rev-vdW-DF2 gives the (11-20) facet of TiNb2N3 (titanium niobium nitride) (#187) (d_slab = 8.7 Å) a vacuum work function of 4.2 eV.
HSE gives the (110) facet of Nb5Ir4Pd intermetallic (#123) (d_slab = 8.0 Å) a vacuum work function of 4.3 eV.
HISS predicts that BiTe2 (C2/m) has a calculated widest DOS gap near the Fermi level EF of 1.038 eV and a calculated ε(lowest unoccupied) − ε(highest occupied) of 1.038 eV.
rMS-RPBEl gives a (100) slab of Zr2Ni2Sb (zirconium nickel antimonide) (with a thickness of about 10 Å, orientation given in the ordered crystal's own axes) a DOS within ~0.2 eV of EF of 0.647 states/eV per atom.
HSE predicts that the (101) surface of In2AlTe4 (I-42m) (5.7 Å film) has a calculated bandgap energy of 0.0 eV.
WC predicts that the (100) facet of Ni2MnGa intermetallic (#139) (d_slab = 3.7 Å) has a magnetization M of 1.1 μB/atom.
GGA-PBEsol gives the (100) facet of YbCuAs2 (ytterbium copper arsenide) (#129) (d_slab = 3.9 Å) a DOS within ~0.2 eV of EF of 1.843 states/eV per atom.
GGA-PBEsol predicts that Mg3SnSTeSe2 (#8) has a lowest photon energy hν with α ≥ 10 μm⁻¹ of 1.808 eV, a 589 nm reflectivity of 42.03 %, an index of refraction at 589 nm of 4.196, a k at 589 nm of 1.399, an index of refraction at 193 nm of 1.790 and a k at 193 nm of 2.306.
OFR2 gives an antimony-on-germanium substitution in α-cristobalite GeO2 (1/8 substitution) (remark: doubtful: it includes the strain energy of another functional's geometry) a substitutional energy of 2.3 eV.
OFR2 predicts that ilmenite CdSnO3 has a calculated widest DOS gap near the Fermi level EF of 1.214 eV and a calculated ε(lowest unoccupied) − ε(highest occupied) of 1.214 eV. Measurements on it find a band gap of 3.07 eV (ilmenite).
GGA-PBEsol gives the (100) facet of Ti4MoBi intermetallic (#12) (d_slab = 14.3 Å) a DOS within ~0.2 eV of EF of 1.125 states/eV per atom.
r²SCAN gives SrCuGa2Al (I-4m2) an E_form of -0.4 eV/atom.
r²SCAN gives the (10-10) facet of CaVGe3 (calcium vanadium germanide) (#194) (d_slab = 5.3 Å) a surface energy of 1.0 J m⁻².
r²SCAN predicts that Zn substituting for Al (site 1 of 3) in Ga2Al3N5 (R3m) (1 in 21) has a cell parameter a of 3.131 Å, a unit-cell edge length c of 38.35 Å, a ⟨d⟩ from the doped site to its 4 NNs of 2.008 Å and a relative change in volume per atom of 0.459 %.
TM predicts that a palladium-on-silicon substitution in FeSi-type RuSi (with 25% palladium) has a calculated ε(lowest unoccupied) − ε(highest occupied) of 0.000 eV.
r²SCAN gives a phosphorus-on-selenium substitution (3-fold site) in Bi2Se3O10 (#15) (1/6 substitution) a net magnetic moment of the simulation cell (spin only) of 1 μB and a largest on-site spin moment of 0.190 μB.
DFT-LDA gives the (100) facet of MgSc2Pt2 intermetallic (#127) (d_slab = 14.9 Å) (remark: doubtful: it includes the strain energy of another functional's geometry) a surface energy of 1.7 J m⁻².
TM predicts that a carbon-on-germanium substitution (site 8 of 8) in Sn3Ge8Si (#8) (1/24 substitution) has a calculated ε(lowest unoccupied) − ε(highest occupied) of 0.000 eV.
PET-OMAD-S+D3(BJ) (machine-learned potential) gives BeCd4SSe4 (#160) an isotropic shear modulus μ (Hill approximation) of 16.39 GPa, a modulus of elasticity (Hill average) of 45.10 GPa, a stiffness matrix element C11 of 80.04 GPa, a stiffness matrix element C12 of 46.15 GPa, a stiffness matrix element C13 of 46.32 GPa and a stiffness matrix element C33 of 112.3 GPa.
GGA-PBEsol gives the (100) facet of CaAl4 intermetallic (#139) (d_slab = 10.7 Å) a surface energy of 0.9 J m⁻².
r²SCAN+rVV10 predicts that an aluminum-on-manganese substitution in B2 NiMn (#221) (1/16 substitution) has a DOS within ~0.4 eV of EF of 0.492 states/eV per atom, a spin polarisation near the Fermi level of -38.19 %, a net magnetic moment of the simulation cell (spin only) of 72.21 μB and a largest on-site spin moment of 3.870 μB.
GGA-PBEsol gives the (110) facet of Ir5Rh intermetallic (#38) (d_slab = 3.5 Å) a calculated bandgap energy of 0.0 eV.
r²SCAN predicts that SrMg8Ir4 (I4/mmm) has a cell parameter a of 9.204 Å and a unit-cell edge length c of 5.722 Å.
r²SCAN predicts that a fluorine-on-oxygen substitution (site 4 of 4) in CaCuW2O8 (calcium copper tungsten oxide) (#2) (1/32 substitution) has a cell parameter a of 4.893 Å, a cell parameter along the b axis of 5.994 Å, a unit-cell edge length c of 6.093 Å, an average nearest-neighbor distance at the doped site of 2.099 Å and a relative change in volume per atom of 0.869 %.